{"formula": "CaC2-type GdC2", "xc": "vdW-DF3-opt2", "V/N [Å³/atom]": 14}